DFT results

Q: What does transition-state theory on HSE06-D3(BJ)//r2SCAN+rVV10 with a ωB97M-V cluster correction give for the reaction O-SiH2(SiH3)* + NH3 → O-SiH2(NH2)* + SiH4 (co-reactant's ligand exchange; following O-H* + Si3H8 → O-SiH2(SiH3)* + SiH4; the grafted Si is bonded to one O of the surface) on α-cristobalite SiO$_2$(101) surface with 4.9 single silanol groups/nm² (lateral cell size 1.63 nm²) (remark: r2SCAN+rVV10 missed its lab check on barriers; a higher saddle may lie on the way)?
A: The log_10 k(300 °C) for barrier crossing by the adsorbed reactant (k in s⁻¹) is -2.4 and the log_10 k(400 °C) for barrier crossing by the adsorbed reactant (k in s⁻¹) is -0.3.

Task: estimate the transition-state theory on ωB97M-V//r2SCAN+rVV10 result for the reaction GeCl2(g) + H* → GeHCl2* (insertion in a surface bond) at a surface Si atom on (111) face of silicon capped with hydrogen atoms (lateral cell area of 1.15 nm²) (remark: not checked against measurements).
Answer: base-10 logarithm of the rate constant (s⁻¹) at 800 °C, with the adsorbed state as the initial state 6.4 and base-10 logarithm of the rate constant (s⁻¹) at 1000 °C, with the adsorbed state as the initial state 7.3

Task: estimate the transition-state theory on HSE06-D3(BJ)//r2SCAN+rVV10 result for the etch step (*N)3Si(OH) + H2O(g) + H2O(g) → (*N)2Si(OH)2 + *NH + H2O(g) (H2O breaking the Si-N back bond, with a second H2O as the proton's relay) on a-Si$_3$N$_4$ (NH$_2$ areal density = 4.3 nm⁻², NH areal density = 4.3 nm⁻²) (Si center, neighbors before reaction O (1.65 Å), N (1.73 Å), N (1.78 Å) and N (1.79 Å), scission of the 1.78 Å bond, 1.16 nm² cell) (remark: r2SCAN+rVV10 missed its lab check on barriers; a higher saddle may lie on the way; its edge-sharing tetrahedra may be unusually reactive; one patch of a glass that a learned potential made; one site of one small amorphous model; the surface is metastable, as it has a lower form).
Answer: log10 of the forward rate constant (s⁻¹) at 25 °C, starting from the adsorbed reactant -16.0, log10 of the forward rate constant (s⁻¹) at 250 °C, starting from the adsorbed reactant -4.2 and log10 of the forward rate constant (s⁻¹) at 600 °C, starting from the adsorbed reactant 1.9

Q: What does transition-state theory on r2SCAN+rVV10 give for the etch step (*Ge)2GeF2 + HF(g) + NH3(g) → (*Ge)GeF3 + *GeH + NH3(g) (HF breaking the Ge-Ge back bond, with NH3 as the proton's relay; once the site has reacted with 1 HF) on Ge(100)-(2×1):H with one H per dimer atom (1.28 nm² slab model) (remark: this method missed its lab check on barriers)?
A: The log10 of the forward rate constant (s⁻¹) at 25 °C, starting from the adsorbed reactant is -11.1, the log10 of the forward rate constant (s⁻¹) at 250 °C, starting from the adsorbed reactant is -1.1 and the log10 of the forward rate constant (s⁻¹) at 600 °C, starting from the adsorbed reactant is 4.3.